Relaxed structures from a DFT study of Ni(CH2CHCH2)Cp adsorbed on Al/Ni-terminated NiAl(110) precovered with 10.7 H per nm²

They can include metastable forms and reference structures, such as a clean host or a free molecule. Learned potentials proposed many of the starting structures, and made any amorphous part.

A slab (Al32C8H20Ni33), relaxed in rev-vdW-DF2 with the first 32 atoms held:
93
Lattice="9.9787 0 0 -3.3262 9.408 0 0 0 27.5" pbc="T T F"
Ni 0 0 6
Al 2.495 0 6
Ni 4.989 0 6
Al 7.484 0 6
Al -0.832 2.352 6
Ni 1.663 2.352 6
Al 4.158 2.352 6
Ni 6.652 2.352 6
Ni -1.663 4.704 6
Al 0.832 4.704 6
Ni 3.326 4.704 6
Al 5.821 4.704 6
Al -2.495 7.056 6
Ni 0 7.056 6
Al 2.495 7.056 6
Ni 4.989 7.056 6
Al 0.832 1.176 8.037
Ni 3.326 1.176 8.037
Al 5.821 1.176 8.037
Ni 8.316 1.176 8.037
Ni 0 3.528 8.037
Al 2.495 3.528 8.037
Ni 4.989 3.528 8.037
Al 7.484 3.528 8.037
Al -0.832 5.88 8.037
Ni 1.663 5.88 8.037
Al 4.158 5.88 8.037
Ni 6.653 5.88 8.037
Ni -1.663 8.232 8.037
Al 0.832 8.232 8.037
Ni 3.326 8.232 8.037
Al 5.821 8.232 8.037
Al 4.161 2.349 10.003
Al -0.832 2.352 10.004
Ni 1.664 2.351 10.036
Al 0.801 4.711 10.036
Al 5.796 4.705 10.03
Al -0.798 9.399 10.035
Al 4.186 9.404 10.031
Ni 6.655 2.352 10.057
Ni 3.308 4.724 10.078
Ni 8.299 4.714 10.101
Al -2.488 7.051 10.12
Al 2.492 7.058 10.121
Ni -3.304 9.385 10.077
Ni 1.683 9.395 10.1
Ni 0.002 7.054 10.228
Ni 4.991 7.054 10.202
Al 0.867 1.218 12.04
Ni 3.383 1.216 12.039
Ni 8.37 1.212 12.022
Ni -0.052 3.483 12.04
Al 2.465 3.48 12.04
Ni 4.941 3.488 12.022
Al 5.855 1.228 12.099
Al 7.452 3.474 12.105
Ni 6.512 5.683 12.14
Ni 3.471 8.428 12.144
Ni 1.521 5.663 12.17
Al -0.972 5.915 12.187
Al 4.016 5.923 12.172
Al 0.978 8.193 12.187
Al 5.968 8.184 12.169
Ni -1.515 8.445 12.169
H -0.548 2.152 12.992
H 3.89 2.539 12.99
H 5.345 4.832 13.014
H 4.64 9.272 13.014
H 0.343 4.81 13.053
H -0.338 9.297 13.053
H 2.65 5.629 13.332
H 7.616 5.698 13.322
H 2.37 8.409 13.327
H -2.645 8.482 13.33
H 8.099 0.832 15.333
H 5.412 0.495 15.425
C 5.941 1.444 15.441
C 7.361 1.626 15.411
C 7.648 3.039 15.403
H 8.639 3.485 15.362
C 6.42 3.724 15.542
C 5.367 2.74 15.603
H 6.285 4.801 15.596
H 4.305 2.96 15.692
Ni 6.634 2.382 17.192
H 8.72 1.373 18.571
C 7.636 1.475 18.658
H 7.093 0.548 18.863
C 5.668 2.844 18.873
C 7.075 2.726 19.033
H 5.196 3.825 18.957
H 5.018 1.991 19.092
H 7.704 3.6 19.221

A slab (Al32C8H20Ni33), relaxed in rev-vdW-DF2 with the first 32 atoms held:
93
Lattice="9.9787 0 0 -3.3262 9.408 0 0 0 27.5" pbc="T T F"
Ni 0 0 6
Al 2.495 0 6
Ni 4.989 0 6
Al 7.484 0 6
Al -0.832 2.352 6
Ni 1.663 2.352 6
Al 4.158 2.352 6
Ni 6.652 2.352 6
Ni -1.663 4.704 6
Al 0.832 4.704 6
Ni 3.326 4.704 6
Al 5.821 4.704 6
Al -2.495 7.056 6
Ni 0 7.056 6
Al 2.495 7.056 6
Ni 4.989 7.056 6
Al 0.832 1.176 8.037
Ni 3.326 1.176 8.037
Al 5.821 1.176 8.037
Ni 8.316 1.176 8.037
Ni 0 3.528 8.037
Al 2.495 3.528 8.037
Ni 4.989 3.528 8.037
Al 7.484 3.528 8.037
Al -0.832 5.88 8.037
Ni 1.663 5.88 8.037
Al 4.158 5.88 8.037
Ni 6.653 5.88 8.037
Ni -1.663 8.232 8.037
Al 0.832 8.232 8.037
Ni 3.326 8.232 8.037
Al 5.821 8.232 8.037
Al 2.501 0.001 9.997
Al 9.127 2.348 10.036
Al 4.137 2.356 10.034
Al -2.46 7.039 10.026
Al 2.532 7.047 10.04
Ni 1.667 9.401 10.037
Al 4.163 9.402 10.006
Ni 1.65 2.368 10.094
Ni 6.648 2.367 10.087
Al 0.835 4.701 10.123
Al 5.823 4.697 10.124
Ni 0.029 7.034 10.085
Ni 5.011 7.029 10.086
Ni -3.315 9.406 10.05
Ni -1.66 4.692 10.218
Ni 3.326 4.7 10.217
Ni 3.279 1.134 12.02
Ni 8.267 1.129 12.033
Ni -1.604 8.259 11.999
Al 5.863 8.273 12.043
Al 0.818 1.115 12.103
Al 5.8 1.123 12.051
Al 0.873 8.283 12.06
Ni 3.387 8.275 12.057
Ni -0.139 3.317 12.153
Ni 4.851 3.318 12.169
Al 2.356 3.563 12.181
Al 7.345 3.559 12.186
Al -0.681 5.829 12.177
Al 4.306 5.831 12.184
Ni 1.814 6.098 12.172
Ni 6.796 6.081 12.158
H 3.678 2.459 13.038
H 8.674 2.459 13.039
H -2.004 6.928 13.018
H -0.59 9.233 12.973
H 4.431 9.232 13.018
H 2.988 6.935 13.054
H 5.965 3.306 13.339
H 0.972 3.356 13.326
H 0.684 6.125 13.335
H 5.689 6.114 13.335
H -0.097 1.563 15.125
C 0.738 0.885 15.283
H 6.425 8.272 15.319
C -2.659 8.885 15.411
C 2.095 1.269 15.561
H 2.475 2.288 15.567
C 2.886 0.084 15.732
C -1.331 8.387 15.689
H -1.063 7.339 15.802
H 3.96 0.046 15.894
Ni 1.44 0.233 17.239
H 1.511 2.496 18.7
H 6.765 7.828 18.727
C 1.698 1.427 18.815
C -2.409 8.558 18.829
C 0.603 0.531 18.947
H 9.548 0.885 18.918
H 2.675 1.165 19.233
H -1.474 8.171 19.246

A slab (Al32C8H20Ni33), relaxed in rev-vdW-DF2 with the first 32 atoms held:
93
Lattice="9.9787 0 0 -3.3262 9.408 0 0 0 27.5" pbc="T T F"
Ni 0 0 6
Al 2.495 0 6
Ni 4.989 0 6
Al 7.484 0 6
Al -0.832 2.352 6
Ni 1.663 2.352 6
Al 4.158 2.352 6
Ni 6.652 2.352 6
Ni -1.663 4.704 6
Al 0.832 4.704 6
Ni 3.326 4.704 6
Al 5.821 4.704 6
Al -2.495 7.056 6
Ni 0 7.056 6
Al 2.495 7.056 6
Ni 4.989 7.056 6
Al 0.832 1.176 8.037
Ni 3.326 1.176 8.037
Al 5.821 1.176 8.037
Ni 8.316 1.176 8.037
Ni 0 3.528 8.037
Al 2.495 3.528 8.037
Ni 4.989 3.528 8.037
Al 7.484 3.528 8.037
Al -0.832 5.88 8.037
Ni 1.663 5.88 8.037
Al 4.158 5.88 8.037
Ni 6.653 5.88 8.037
Ni -1.663 8.232 8.037
Al 0.832 8.232 8.037
Ni 3.326 8.232 8.037
Al 5.821 8.232 8.037
Al 2.501 0.001 9.999
Al 9.127 2.348 10.034
Al 4.136 2.355 10.035
Al -2.46 7.04 10.025
Al 2.533 7.047 10.039
Ni 1.668 9.4 10.036
Al 4.164 9.401 10.005
Ni 0.013 0 10.052
Ni 1.649 2.365 10.098
Ni 6.646 2.366 10.085
Al 0.836 4.701 10.123
Al 5.822 4.697 10.123
Ni 0.028 7.036 10.086
Ni 5.012 7.029 10.086
Ni 3.326 4.699 10.218
Ni 8.318 4.693 10.217
Ni 3.278 1.133 12.025
Ni 8.266 1.129 12.029
Ni -1.604 8.257 12
Al 5.865 8.273 12.045
Al 0.817 1.115 12.114
Al 5.799 1.123 12.05
Ni -0.141 3.319 12.147
Al 0.874 8.283 12.058
Ni 3.388 8.276 12.058
Ni 4.849 3.316 12.17
Al 2.354 3.563 12.182
Al 7.343 3.559 12.184
Al -0.681 5.829 12.177
Al 4.305 5.832 12.184
Ni 1.814 6.098 12.171
Ni 6.796 6.08 12.153
H 3.676 2.459 13.042
H 8.672 2.464 13.03
H -2.008 6.927 13.016
H -0.59 9.227 12.974
H 4.431 9.232 13.017
H 2.988 6.936 13.055
H 5.966 3.305 13.339
H 0.965 3.361 13.323
H 0.684 6.121 13.334
H 5.691 6.105 13.333
H -0.297 1.49 15.064
C 0.551 0.832 15.24
H 6.247 8.203 15.362
C -2.836 8.817 15.44
C 1.887 1.231 15.483
H 2.269 2.25 15.462
C -1.511 8.325 15.677
C 2.671 0.048 15.758
H -1.224 7.284 15.801
H 3.742 0.032 15.948
Ni 1.215 0.206 17.216
H 5.593 8.928 18.488
C 6.665 8.998 18.682
C 0.603 0.861 18.919
C 2.024 0.895 18.902
H 0.012 1.78 18.893
H 2.541 1.856 18.883
H -2.851 8.095 19.091
H 2.597 0.062 19.319

A slab (Al32C8H20Ni33), relaxed in rev-vdW-DF2 with the first 32 atoms held:
93
Lattice="9.9787 0 0 -3.3262 9.408 0 0 0 27.5" pbc="T T F"
Ni 0 0 6
Al 2.495 0 6
Ni 4.989 0 6
Al 7.484 0 6
Al -0.832 2.352 6
Ni 1.663 2.352 6
Al 4.158 2.352 6
Ni 6.652 2.352 6
Ni -1.663 4.704 6
Al 0.832 4.704 6
Ni 3.326 4.704 6
Al 5.821 4.704 6
Al -2.495 7.056 6
Ni 0 7.056 6
Al 2.495 7.056 6
Ni 4.989 7.056 6
Al 0.832 1.176 8.037
Ni 3.326 1.176 8.037
Al 5.821 1.176 8.037
Ni 8.316 1.176 8.037
Ni 0 3.528 8.037
Al 2.495 3.528 8.037
Ni 4.989 3.528 8.037
Al 7.484 3.528 8.037
Al -0.832 5.88 8.037
Ni 1.663 5.88 8.037
Al 4.158 5.88 8.037
Ni 6.653 5.88 8.037
Ni -1.663 8.232 8.037
Al 0.832 8.232 8.037
Ni 3.326 8.232 8.037
Al 5.821 8.232 8.037
Ni 0.005 0.008 10.049
Al 2.494 0.005 9.998
Ni 4.988 0.003 10.04
Al 7.483 0.001 10.005
Al 4.126 2.364 10.035
Al 9.118 2.355 10.034
Al -2.471 7.048 10.026
Al 2.523 7.053 10.038
Ni 1.642 2.369 10.101
Ni 6.633 2.374 10.085
Al 0.833 4.704 10.123
Al 5.816 4.706 10.124
Ni 0.019 7.036 10.079
Ni 4.997 7.036 10.088
Ni 3.323 4.707 10.228
Ni 8.315 4.7 10.209
Ni 3.267 1.138 12.03
Al 5.786 1.133 12.049
Ni 8.259 1.137 12.034
Ni -1.612 8.265 11.995
Al 0.858 8.284 12.049
Al 5.85 8.283 12.048
Al 0.8 1.116 12.111
Ni -0.148 3.326 12.148
Ni 3.38 8.283 12.05
Ni 4.844 3.321 12.173
Al 2.348 3.569 12.184
Al 7.339 3.574 12.18
Al -0.689 5.835 12.174
Al 4.301 5.847 12.191
Ni 1.808 6.106 12.173
Ni 6.791 6.085 12.155
H 7.237 0.181 13.017
H 3.664 2.466 13.045
H 8.675 2.469 13.036
H -2.016 6.938 13.013
H -0.6 9.231 12.979
H 2.985 6.951 13.057
H 5.966 3.292 13.338
H 0.96 3.392 13.322
H 0.674 6.145 13.332
H 5.692 6.104 13.338
H 0.25 1.963 15.165
H 5.912 8.856 15.248
C 0.82 1.05 15.316
C -3.025 9.143 15.377
C 2.224 0.973 15.632
H 2.906 1.819 15.677
C -1.934 8.245 15.681
H -2.018 7.164 15.766
C -0.736 9.005 15.775
H 0.263 8.619 15.959
Ni 1.216 0.169 17.254
H 1.725 2.362 18.734
H 6.157 8.078 18.697
C 1.683 1.277 18.845
C -2.885 8.623 18.823
C 0.422 0.63 18.945
H 9.465 1.194 18.896
H 2.572 0.815 19.283
H -2.063 8.047 19.259
